Computed values

N12 predicts that the (001) facet of tetragonal AgIn4 in I4/m (slab thickness = 4.9 Å) (remark: doubtful) has an E_vac − EF of 3.8 eV.
PBEsol predicts that the (11-20) facet of rhombohedral MgZr2N in R3m (slab thickness = 8.2 Å) has a surface energy γ of 1.8 J/m².
SCAN+rVV10 predicts that the (110) surface of Zr3Te in P4/mmm (7.8 Å film) has a DOS within ~0.2 eV of EF of 1.141 states/eV per atom.
PBEsol predicts that the (100) surface of Co2Zn2Ga in P4/mbm (5.9 Å film) has a mean nearest-neighbour (NN) spacing of 2.322 Å, a slab thickness d between the centres of the outermost atoms of 4.411 Å and a separation of the closest pair of atoms of 2.216 Å.
HSE06 predicts that hexagonal MoCo5 in P-62m has a magnetic moment per atom of 1.5 μB/atom.
r2SCAN+rVV10 gives TaW2SnS8 in Imm2 a DOS within ~0.4 eV of EF of 0.202 states/eV per atom.
SOGGA predicts that the (10-10) facet of trigonal Pd2NiTe6 in P-31m (slab thickness = 17.9 Å) has an E_vac − EF of 4.6 eV.
PBEsol+D3(BJ) gives an isolated sheet of trigonal AlGeTe3 in P-31m (layer number N = 1) a mh* (harmonic average over directions) of 0.216 m_0.
r2SCAN gives the (10-10) facet of hexagonal La2Cu3Si in P6_3/mmc (slab thickness = 9.5 Å) an E_vac − EF of 2.4 eV.
PBEsol predicts that tetragonal PuIn in P4/mmm has a lattice parameter a of 3.115 Å, a unit-cell edge length c of 4.916 Å, a mass density of 12.49 g/cm^3, a mean nearest-neighbour (NN) spacing of 3.115 Å and a separation of the closest pair of atoms of 3.115 Å.
PBEsol gives an I substitutional on S (IS) (next to 2 Cu and 2 Ge) in orthorhombic Cu2GeS3 in Imm2 (1/15 substitution) a DOS within ~0.4 eV of EF of 0.143 states/eV per atom.
HSE06 predicts that orthorhombic FeCoPt2O6 in Cmmm has a magnetic moment per atom of 0.5 μB/atom.
LDA gives the (101) facet of tetragonal CoGe2 in I4/mcm (slab thickness = 7.5 Å) an E_vac − EF of 4.9 eV.
r2SCAN predicts that Cu3AuLi16 in I4/m has a mean atomic volume of 16 Å^3/atom.
TPSS gives a neutral interstitial He atom (He_i) in tetragonal Ba8Bi5Se in I-4 (28-atom supercell) a DOS within ~0.4 eV of EF of 0.648 states/eV per atom.
HSE06 gives a neutral O interstitial in Ti2Rh6B in Fm-3m (36-atom cell) a DOS within ~0.4 eV of EF of 0.445 states/eV per atom.
HSEsol predicts that the (100) facet of tetragonal Cs2MoOF5 in I4mm (slab thickness = 6.4 Å) has a theoretical energy gap of 3.3 eV.
HSE06 gives hexagonal La3Ag2NiGa3 in P-62m a mean atomic volume of 23 Å^3/atom.
r2SCAN predicts that an isolated sheet of Mo2SeS3 (remark: doubtful) has an E_vac − E_CBM of 4.5 eV.
PET-OMat-S (machine-learned potential) predicts that a neutral Na-site vacancy (VNa) in rhombohedral NaBa3IrO6 in R-3c (44-atom cell, chemical potentials of the pure elements) has a formation enthalpy of 2.2 eV.
PBEsol gives a (001) film of AgBS2 (about 9 Å thick (on the ordered crystal's own axes), with Se for the outermost S) an E_vac − E_CBM of 4.2 eV.
rSCAN predicts that an In substitutional on Sn (InSn) in monoclinic SnGe4 in C2/m (1/6 substitution) (remark: doubtful: it includes the strain energy of another functional's geometry) has a substitution energy of -0.2 eV.
HSE06 predicts that monoclinic Zr3Pd3PtAs4 in Cm has an average distance from Pt to its 7 nearest neighbors of 2.619 Å and an average distance from Pd to its 7 nearest neighbors of 2.622 Å.
r2SCAN+rVV10 gives CaCrF6 in R-3 a maximum local spin moment of 1.723 μB.
SOGGA predicts that a Sb substitutional on Si (SbSi) in CsCl-type RuSi (1/16 substitution) (remark: doubtful: it includes the strain energy of another functional's geometry) has a substitution energy of 2.8 eV.
PBEsol gives the (0001) facet of trigonal Co2Pt3Ni in P-3m1 (slab thickness = 19.3 Å) a magnetic moment per atom of 0.9 μB/atom.
SOGGA gives the (110) surface of Co2CuAl3 in P4/mmm (4.0 Å film) (remark: doubtful) a DOS spin polarization near EF of -33.01 %.
HSE06 gives Ge substituting for Al in Co4PtNiAl2 in C2/m (1 in 8) (remark: doubtful: it includes the strain energy of another functional's geometry) a substitution energy of 1.0 eV.
HSE06 predicts that a Zr substitutional on Ca (ZrCa) in tetragonal CaCuO2 in P4/mmm (1/8 substitution) (remark: doubtful) has a substitution energy of -2.3 eV.
HSE06 gives a neutral interstitial N atom (N_i) in triclinic SrMg11Ni in P-1 (26-atom cell, chemical potentials of the pure elements) (remark: doubtful: it includes the strain energy of another functional's geometry) a formation enthalpy of -0.9 eV.
PBEsol predicts that rhombohedral Bi2PbSnO6 in R3 (remark: doubtful: the cell is unstable against strain in DFT) has a compression modulus of 84 GPa.
mBEEF gives the (100) surface of Ba2CdB2O6 in C2/m (8.5 Å film) an E_vac − E_CBM of 1.4 eV.